Within HSE06 on r2SCAN geometries, an O atom (bonded to 1 Ga and 2 Zn; 2.96 Å from the defect) at interstitial H (charge +1; as a hydroxyl; nearest metals Zn at 2.3 Å, Zn at 2.4 Å, Zn at 2.4 Å, Ga at 2.6 Å and Zn at 3.1 Å) in amorphous gallium-zinc oxide (1:5 Ga:Zn) (remark: such values missed their lab check; a learned potential made the glass; includes a lasting rearrangement of the glass) is found to have a ¹⁷O quadrupolar coupling constant C_Q of 4.75 MHz.
Within DFT (r2SCAN), an O atom (bonded to 3 In and 1 Ga; 3.58 Å from the defect) at interstitial H (charge -1; as H on metal; nearest metals Ga at 1.5 Å, In at 2.0 Å, In at 2.8 Å, Ga at 3.1 Å and In at 3.5 Å) in amorphous indium-gallium oxide (1:1 In:Ga) (remark: not checked against measurements; a learned potential made the glass; usually not the lowest form at this charge; without the cell's charged background, about 0.2 eV higher per unit of positive charge; with the core hole its sign may differ) is found to have an initial-state chemical shift of the O 1s binding energy from its mean in the defect-free film of -0.18 eV and an initial-state chemical shift of the O 1s XPS binding energy from the same atom's defect-free value of -0.17 eV.
Within hybrid DFT (HSE06), antisite As on the Ga sublattice next to the H interstitial in gallium(III) arsenide (charge 0, spin 1/2, about C3v symmetry, nucleus: As with 1 H at 1.56 Å and 3 As at 2.52 Å, part of the defect, 2.52 Å from the atom with the most spin) (remark: this charge is never the stable one; the isotropic part lacks core polarization; in a test radical the isotropic part was over 25% off the all-electron value) is found to have a ⁷⁵As isotropic hyperfine coupling constant a_iso of 2616 MHz and a ⁷⁵As anisotropic hyperfine constant b (A∥ = a + 2b) of 31.2 MHz.
The etch reaction SnF4(s) + Hdmae(g) → SnF3(dmae)(g) + HF(g) (dmae = 2-dimethylaminoethoxide) of bulk crystalline SnF4 (I4/mmm) was studied in HSE06-D3(BJ)//r2SCAN+rVV10 (remark: only r2SCAN+rVV10 has a lab check's verdict), where its overall reaction energy, normalized per atom removed equals 0.95 eV.
Ti(CH3)Cl(ads) → TiCl(ads) + CH3(ads) on mixed-terminated (Si/Ti) Ti5Si3(0001) was studied in rev-vdW-DF2, where its dTS(Ti-C), breaking bond equals 2.73 Å, its imaginary frequency of the transition state (magnitude, rigid slab) equals 96 1/cm, its net Bader charge on the adsorbate in the activated complex equals -0.17 e and its ZPE correction to the forward barrier equals -0.03 eV.
A Mn-on-Y substitution in C-type yttria (on the Y site with 6 O neighbours at a mean 2.28 Å, net spin 4 μB at charge 0 and 5 μB at charge -1) was studied in HISS + one-dimensional multiphonon theory with HSE06 coupling (remark: other routes probably dominate; depends on where the coupling is taken; such values missed their lab check badly, and real capture can be far faster), where its direct multiphonon-emission cross section for conduction-band electron capture at room temperature, q = 0 equals 5.9e-21 cm².
Within r2SCAN+rVV10, the reaction N-H* + MoO2Cl2 → N-MoO2Cl* + HCl (first ligand exchange) on θ-TaN(0001), with a full layer of NH in the places of the next N (0.89 nm² cell) (remark: its electronic state is in doubt) is found to have a transition-state interatomic distance of the H–Cl bond made in the reaction of 1.55 Å, a transition-state interatomic distance of the Mo–N bond made in the reaction of 1.99 Å, a transition-state interatomic distance of the N–H bond broken in the reaction of 1.51 Å, a transition-state interatomic distance of the Mo–Cl bond broken in the reaction of 2.79 Å and a minimum possible magnitude of the imaginary frequency at the saddle point of 1001 1/cm.
Within r2SCAN+rVV10, Hf(NMe2)4 adsorbed on Ge(100)-(2×1), with one SH and one H on each dimer, and every SH on the same side of the row (coverage 0.78 per nm², reacted: HfC8H25N4 (with H from the surface, on S)) (remark: not checked against measurements; other products may be lower) is found to have a ΔE_ads, reactive, from the gas phase (exothermic < 0) of -1.54 eV.
The band of the Co-O stretch of O bonded to three Co and Mo (mixed with the Mo-O stretch of O bonded to three Co and Mo; one mode per cell) at the reacting site after the step MoOCl4 → MoOCl3* + Cl* on bare Co(0001) (0.8 nm² cell) was studied in r2SCAN+rVV10 (remark: such values missed their lab check in r2SCAN+rVV10; the product may have lower forms), where its harmonic frequency equals 510 1/cm.
Within rev-vdW-DF2, H penetration into Ru(10-10) (the most weakly bound atom of an adsorbed layer of 14.4 H atoms/nm² (10 per cell), with the others left on the surface, from its most stable site up to 2.15 Å deep to that 2.15 to 4.3 Å deep) (remark: not checked against measurements) is found to have an effective barrier for the overall process, ZPE not included of 0.69 eV, a ZPE correction to the activation energy of 0.06 eV and a pre-exp. factor (300 °C) of 8.7e+12 s⁻¹.
the wet-etch step in which aqueous H3O⁺ cleaves the Si-Si bond of the Si cluster model SiH2F-SiH3 by acid hydrolysis (3 further explicit waters, etchant at 1 mol/L, associative path) was studied in DLPNO-CCSD(T)/CBS//B3LYP-D4 plus ωB97M-V/SMD solvation (remark: this method missed its lab check; the change with temperature is unreliable; probably too high, as the hydronium must stay beside the bond), where its log10(k_Eyring/s⁻¹) per bond at 80 °C with 1 mol/L etchant equals -13.9 and its log10(k_Eyring/s⁻¹) per bond at 160 °C with 1 mol/L etchant equals -10.8.
the reaction Co(iPr-dad)2* → Co(iPr-dad)* + iPr-dad* on Co/Si-terminated CoSi(100) precovered with 15.4 Si per nm² (1.56 nm² cell, iPr-dad: 1,4-diisopropyl-1,4-diazabutadiene) was studied in harmonic transition-state theory on r2SCAN+rVV10//rev-vdW-DF2 (remark: the same calculation in rev-vdW-DF2 missed its lab check on clean surfaces' barriers; the barrier may be far too high, as the path may not begin at the reactant's lowest pose; the surface itself rearranges; the energy of spin polarization is rev-vdW-DF2's; the layer is metastable; only an estimate, as no saddle converged; the slab's lower magnetic state isn't used), where its common logarithm of the reaction probability per molecule striking the surface from the gas at 300 °C equals 0.0.
Hf on Si's site next to Mg on Si's site in beta-Si3N4 (P63/m) (charge -1, spin 1/2, about Cs symmetry, nucleus: Si with 4 N at 1.64 to 1.77 Å, 3.43 Å from the atom with the most spin, mean of 2 alike) was studied in hybrid DFT (HSE06) (remark: the isotropic part lacks core polarization), where its ²⁹Si isotropic hyperfine coupling constant equals 3.61 MHz and its b(²⁹Si) (A∥ = a + 2b) equals -0.49 MHz.
Within DFT (r2SCAN), an additional bismuth atom in the amorphous Ta50Si20N30 matrix (relaxed from the largest voids, mean over sites) (remark: a learned potential made the glass) is found to have a q_Bader(Bi) at the energy minimum of -0.40 e, an atomic volume of Bi at its relaxed site from Bader analysis of 24.7 Å^3, a Bi magnetic moment at the energy minimum of 0 Bohr magnetons and a nearest-neighbour distance from Bi at its equilibrium position of 2.75 Å.
anatase TiO2 co-doped with 2 La and 1 W on Ti sites per 8 formula units (lowest arrangement found, stress-free, space group P1, the ideal anatase cell's axes a ≤ b, single domain at 0 K and fixed strain) was studied in DFT (LDA) (remark: the same calculation in r2SCAN+rVV10 missed its lab check; the anatase cell is probably only metastable; the anatase cell is partly reconstructed), where its ⟨εs⟩ equals 19.4, its static dielectric constant along a equals 24.2 and its static permittivity εb equals 17.6.
An Os-on-Al substitution in sapphire (aluminum oxide) (charge +1, spin 1, about C1 symmetry, nucleus: O with 3 Al at 1.87 to 2.04 Å and 1 Os at 1.94 Å, 1.94 Å from the atom with the most spin) was studied in hybrid DFT (HSE06) (remark: not fully relaxed), where its ¹⁷O A-tensor eigenvalue of smallest magnitude equals 7.91 MHz, its ¹⁷O principal hyperfine coupling constant (middle by magnitude) equals -7.93 MHz, its largest-magnitude principal value of the ¹⁷O hyperfine tensor equals -10.9 MHz and its core contribution to the ¹⁷O Fermi contact term equals 7.47 MHz.
the first transition state in the aqueous cleavage of the Si-N bond of Si(NH2)2(OH)-NHSiH3 (a cluster model of silicon nitride) by OH⁻ (4 further explicit waters, etchant at 1 mol/L, associative path; at this point: Si-O forms) was studied in ωB97M-V/SMD//B3LYP-D4, where its Si-N Wiberg bond order (bond to the leaving group) equals 0.75, its IAO partial charge of the central Si equals 1.80 e, its intrinsic atomic orbital (IAO) charge of the departing nitrogen equals -1.20 e and its Wiberg bond index (WBI) for the incipient Si–O bond equals 0.09.
Within hybrid DFT (HSE06), an O-on-N substitution next to a Zr-on-Al substitution in aluminum nitride (charge -1, spin 1/2, about Cs symmetry, nucleus: Al with 4 N at 1.88 to 1.90 Å, 5.32 Å from the atom with the most spin, mean of 2 alike) (remark: the isotropic part lacks core polarization) is found to have an isotropic ²⁷Al HFCC of 14.2 MHz and a ²⁷Al dipolar hyperfine coupling b (A∥ = a_iso + 2b) of 0.88 MHz.
Within PW6B95-D3(BJ)//ωB97X-D3(BJ), the homogeneous gas reaction in which SiH2I2 and Al(CH3)2Cl swap ligands to yield SiHClI2 and AlH(CH3)2 (remark: not checked against measurements) is found to have a ΔHr(T = 298 K) of 83.8 kJ mol⁻¹.
gaseous Zn(SiMe3)2 (name: bis(trimethylsilyl)zinc) was studied in G0W0@ωB97X-D3(BJ)//ωB97X-D3(BJ), where its IE of occupied level 1, numbered from the top with degenerate levels merged equals 7.6 eV.
The band of the Si-O stretch of OH bonded to Si (mixed with the bend of OH bonded to Si; motion of the slab's own bonds; 6 modes per cell) at the reacting site before the step O-H* + HfCp2Me2 → O-Hf(C5H5)2Me* + CH4 on (101) surface of α-cristobalite SiO2 with 4.9 Q³ silanols/nm² (1.6 nm² cell) was studied in DFT-PBEsol (remark: not checked against measurements), where its out-of-plane IR intensity per cell equals 380 km/mol.
Within r2SCAN on HSE06 geometries, Ga on Zr's site next to Nb on Zr's site in monoclinic ZrO2 (P21/c) (charge -1, spin 1/2, about C1 symmetry, nucleus: Nb with 7 O at 1.99 to 2.28 Å, part of the defect and with the most spin) is found to have a spin density integrated over the atom's Voronoi cell of 0.730 electrons.
the reaction Ti(N(CH3)2)2(NH)Cl2* + H* → Ti(N(CH3)2)2(NH)Cl* + HCl* on N/Ti-terminated TiN(100) was studied in r2SCAN+rVV10//rev-vdW-DF2 (remark: the same calculation in rev-vdW-DF2 missed its lab check; the path's real top is probably higher; only an estimate, as no saddle converged; a reactant or product has no intact minimum), where its reaction barrier referenced to the separately adsorbed reactants equals 2.41 eV.
A Pt-on-Hf substitution in HZO (No. 7) (polar orthorhombic phase, Hf and Zr in alternate (001) planes, charge -1, spin 1/2, about C1 symmetry, nucleus: Zr with 7 O at 2.03 to 2.28 Å, 3.22 Å from the atom with the most spin) was studied in hybrid DFT (HSE06) (remark: hardly checked against measurements for such a metal; the isotropic part is numerically unsure by about 3 MHz; the isotropic part lacks core polarization), where its zirconium-91 principal hyperfine coupling (smallest in magnitude) equals 3.30 MHz, its intermediate-magnitude principal value of the ⁹¹Zr hyperfine tensor equals 3.41 MHz and its largest-magnitude principal value of the ⁹¹Zr hyperfine tensor equals 3.91 MHz.